monoclinic Au$_{2}$Rh$_{2}$Ba$_{3}$ (C2/m, no. 12) by DFT-r2SCAN → Ba 5d projected DOS at the Fermi level (states/eV per Ba atom) 0.27, Rh 4d projected DOS at the Fermi level (states/eV per Rh atom) 0.55, Au 5d projected DOS at the Fermi level (states/eV per Au atom) 0.023
cubic InMgY$_{2}$ (Fm$\bar{3}$m, no. 225) by DFT-r2SCAN → Y 4d projected DOS at the Fermi level (states/eV per Y atom) 1.09, In 5s projected DOS at the Fermi level (states/eV per In atom) 0.009, In 5p projected DOS at the Fermi level (states/eV per In atom) 0.052
Ti4Ni3Pt2 (C2/m) by DFT-r2SCAN → Ti 3d projected DOS at the Fermi level (states/eV per Ti atom) 1.19, Ni 3d projected DOS at the Fermi level (states/eV per Ni atom) 0.61, Pt 5d projected DOS at the Fermi level (states/eV per Pt atom) 0.29
orthorhombic Ir$_{5}$Ta$_{3}$ (Cmmm, no. 65) by DFT-r2SCAN → Ta 5d projected DOS at the Fermi level (states/eV per Ta atom) 0.67, Ir 5d projected DOS at the Fermi level (states/eV per Ir atom) 0.40
hexagonal GaNiLi (P6$_{3}$/mmc, no. 194) by DFT-r2SCAN → Ni 3d projected DOS at the Fermi level (states/eV per Ni atom) 0.65, Ga 4s projected DOS at the Fermi level (states/eV per Ga atom) 0.11, Ga 4p projected DOS at the Fermi level (states/eV per Ga atom) 0.52
tetragonal AlAuAg$_{2}$ (I4/mmm, no. 139) by DFT-r2SCAN → Ag 4d projected DOS at the Fermi level (states/eV per Ag atom) 0.047, Au 5d projected DOS at the Fermi level (states/eV per Au atom) 0.053, Al 3p projected DOS at the Fermi level (states/eV per Al atom) 0.39
tetragonal Ga$_{3}$Ti$_{5}$ (I4/mcm, no. 140) by DFT-r2SCAN → Ti 3d projected DOS at the Fermi level (states/eV per Ti atom) 0.62, Ga 4s projected DOS at the Fermi level (states/eV per Ga atom) 0.007, Ga 4p projected DOS at the Fermi level (states/eV per Ga atom) 0.13
orthorhombic Tl$_{4}$Se$_{2}$S (Cmcm, no. 63) by r²SCAN+rVV10 → Tl 6s projected DOS at the Fermi level (states/eV per Tl atom) 0.023, Tl 6p projected DOS at the Fermi level (states/eV per Tl atom) 0.011, Se 4p projected DOS at the Fermi level (states/eV per Se atom) 0.054, S 3p projected DOS at the Fermi level (states/eV per S atom) 0.059
Ti5Si2P (I4/mcm) by DFT-r2SCAN → Ti 3d projected DOS at the Fermi level (states/eV per Ti atom) 1.05, Si 3p projected DOS at the Fermi level (states/eV per Si atom) 0.14, P 3p projected DOS at the Fermi level (states/eV per P atom) 0.055
tetragonal Pt$_{5}$Pd$_{4}$Sc$_{4}$ (I4/m, no. 87) by DFT-r2SCAN → Sc 3d projected DOS at the Fermi level (states/eV per Sc atom) 0.39, Pd 4d projected DOS at the Fermi level (states/eV per Pd atom) 0.24, Pt 5d projected DOS at the Fermi level (states/eV per Pt atom) 0.14
tetragonal PtRu$_{2}$La$_{5}$ (I4/mcm, no. 140) by DFT-r2SCAN → La 5d projected DOS at the Fermi level (states/eV per La atom) 0.70, La 4f projected DOS at the Fermi level (states/eV per La atom) 0.068, Ru 4d projected DOS at the Fermi level (states/eV per Ru atom) 0.27, Pt 5d projected DOS at the Fermi level (states/eV per Pt atom) 0.11
hexagonal PbZnBa (P6$_{3}$/mmc, no. 194) by DFT-r2SCAN → Ba 5d projected DOS at the Fermi level (states/eV per Ba atom) 0.23, Zn 3d projected DOS at the Fermi level (states/eV per Zn atom) 0.002, Pb 6s projected DOS at the Fermi level (states/eV per Pb atom) 0.005, Pb 6p projected DOS at the Fermi level (states/eV per Pb atom) 0.086
Ti3Ir5 (Cmmm) by DFT-r2SCAN → Ti 3d projected DOS at the Fermi level (states/eV per Ti atom) 0.43, Ir 5d projected DOS at the Fermi level (states/eV per Ir atom) 0.37
tetragonal Pt$_{9}$V$_{2}$Nb (P4/mmm, no. 123) by DFT-r2SCAN → Nb 4d projected DOS at the Fermi level (states/eV per Nb atom) 0.41, V 3d projected DOS at the Fermi level (states/eV per V atom) 1.07, Pt 5d projected DOS at the Fermi level (states/eV per Pt atom) 0.40
HoPdSn (Pnma) by DFT-r2SCAN → Ho 5d projected DOS at the Fermi level (states/eV per Ho atom) 0.53, Pd 4d projected DOS at the Fermi level (states/eV per Pd atom) 0.20, Sn 5s projected DOS at the Fermi level (states/eV per Sn atom) 0.021, Sn 5p projected DOS at the Fermi level (states/eV per Sn atom) 0.41
hexagonal IrRu$_{3}$Y$_{2}$ (P6$_{3}$/mmc, no. 194) by DFT-r2SCAN → Y 4d projected DOS at the Fermi level (states/eV per Y atom) 0.33, Ru 4d projected DOS at the Fermi level (states/eV per Ru atom) 1.05, Ir 5d projected DOS at the Fermi level (states/eV per Ir atom) 0.59
tetragonal Zn$_{2}$Pt$_{4}$ZrHf (P4/mmm, no. 123) by DFT-r2SCAN → Hf 5d projected DOS at the Fermi level (states/eV per Hf atom) 0.14, Zr 4d projected DOS at the Fermi level (states/eV per Zr atom) 0.26, Pt 5d projected DOS at the Fermi level (states/eV per Pt atom) 0.070, Zn 3d projected DOS at the Fermi level (states/eV per Zn atom) 0.002
rhombohedral Al$_{7}$Pd$_{2}$Hf$_{3}$ (R$\bar{3}$m, no. 166) by DFT-r2SCAN → Hf 5d projected DOS at the Fermi level (states/eV per Hf atom) 0.63, Pd 4d projected DOS at the Fermi level (states/eV per Pd atom) 0.086, Al 3p projected DOS at the Fermi level (states/eV per Al atom) 0.11
B27 TiSi by DFT-r2SCAN → Ti 3d projected DOS at the Fermi level (states/eV per Ti atom) 0.41, Si 3p projected DOS at the Fermi level (states/eV per Si atom) 0.042
MoRu6Al5 (Immm) by DFT-r2SCAN → Mo 4d projected DOS at the Fermi level (states/eV per Mo atom) 0.19, Ru 4d projected DOS at the Fermi level (states/eV per Ru atom) 0.61, Al 3p projected DOS at the Fermi level (states/eV per Al atom) 0.093
monoclinic ordered Ba$_{0.5}$Sr$_{2.5}$Au$_{2}$ (C2/m, no. 12) by DFT-r2SCAN → Ba 5d projected DOS at the Fermi level (states/eV per Ba atom) 1.01, Sr 4d projected DOS at the Fermi level (states/eV per Sr atom) 0.80, Au 5d projected DOS at the Fermi level (states/eV per Au atom) 0.036
orthorhombic Al$_{5}$Au$_{2}$La (Immm, no. 71) by DFT-r2SCAN → La 5d projected DOS at the Fermi level (states/eV per La atom) 0.52, La 4f projected DOS at the Fermi level (states/eV per La atom) 0.13, Au 5d projected DOS at the Fermi level (states/eV per Au atom) 0.077, Al 3p projected DOS at the Fermi level (states/eV per Al atom) 0.22
La2Zn2In (P4/mbm) by DFT-r2SCAN → La 5d projected DOS at the Fermi level (states/eV per La atom) 1.21, La 4f projected DOS at the Fermi level (states/eV per La atom) 0.11, Zn 3d projected DOS at the Fermi level (states/eV per Zn atom) 0.014, In 5s projected DOS at the Fermi level (states/eV per In atom) 0.033, In 5p projected DOS at the Fermi level (states/eV per In atom) 0.60
orthorhombic WTa$_{3}$S$_{8}$ (Imm2, no. 44) by r²SCAN+rVV10 → Ta 5d projected DOS at the Fermi level (states/eV per Ta atom) 0.40, W 5d projected DOS at the Fermi level (states/eV per W atom) 0.66, S 3p projected DOS at the Fermi level (states/eV per S atom) 0.068
Pd6GaAl (P4/mmm) by DFT-r2SCAN → Pd 4d projected DOS at the Fermi level (states/eV per Pd atom) 0.81, Ga 4s projected DOS at the Fermi level (states/eV per Ga atom) 0.23, Ga 4p projected DOS at the Fermi level (states/eV per Ga atom) 0.14, Al 3p projected DOS at the Fermi level (states/eV per Al atom) 0.14
cubic Pt$_{3}$Gd (Pm$\bar{3}$m, no. 221) by DFT-r2SCAN → Gd 5d projected DOS at the Fermi level (states/eV per Gd atom) 0.25, Gd 4f projected DOS at the Fermi level (states/eV per Gd atom) 0.010, Pt 5d projected DOS at the Fermi level (states/eV per Pt atom) 0.72
ScZrCoIr (F-43m) by DFT-r2SCAN → Sc 3d projected DOS at the Fermi level (states/eV per Sc atom) 0.23, Zr 4d projected DOS at the Fermi level (states/eV per Zr atom) 0.42, Co 3d projected DOS at the Fermi level (states/eV per Co atom) 0.12, Ir 5d projected DOS at the Fermi level (states/eV per Ir atom) 0.17
monoclinic ZrCr$_{2}$Te$_{4}$ (C2/m, no. 12) by r²SCAN+rVV10 → Cr 3d projected DOS at the Fermi level (states/eV per Cr atom) 0.41, Zr 4d projected DOS at the Fermi level (states/eV per Zr atom) 0.89, Te 5s projected DOS at the Fermi level (states/eV per Te atom) 0.017, Te 5p projected DOS at the Fermi level (states/eV per Te atom) 0.17
monoclinic ZnAgNiLa$_{2}$ (P2$_{1}$/m, no. 11) by DFT-r2SCAN → La 5d projected DOS at the Fermi level (states/eV per La atom) 1.25, La 4f projected DOS at the Fermi level (states/eV per La atom) 0.13, Ni 3d projected DOS at the Fermi level (states/eV per Ni atom) 0.32, Ag 4d projected DOS at the Fermi level (states/eV per Ag atom) 0.051, Zn 3d projected DOS at the Fermi level (states/eV per Zn atom) 0.008
tetragonal Bi$_{2}$InZr (P4/mmm, no. 123) by r²SCAN+rVV10 → Zr 4d projected DOS at the Fermi level (states/eV per Zr atom) 0.76, In 5s projected DOS at the Fermi level (states/eV per In atom) 0.070, In 5p projected DOS at the Fermi level (states/eV per In atom) 0.23, Bi 6s projected DOS at the Fermi level (states/eV per Bi atom) 0.043, Bi 6p projected DOS at the Fermi level (states/eV per Bi atom) 0.26
CaAsO3 (Cmcm) by DFT-r2SCAN → Ca 3d projected DOS at the Fermi level (states/eV per Ca atom) 0.007, As 4s projected DOS at the Fermi level (states/eV per As atom) 0.071, As 4p projected DOS at the Fermi level (states/eV per As atom) 0.075, O 2p projected DOS at the Fermi level (states/eV per O atom) 0.041
monoclinic AuCu (C2/m, no. 12) by DFT-r2SCAN → Cu 3d projected DOS at the Fermi level (states/eV per Cu atom) 0.093, Au 5d projected DOS at the Fermi level (states/eV per Au atom) 0.068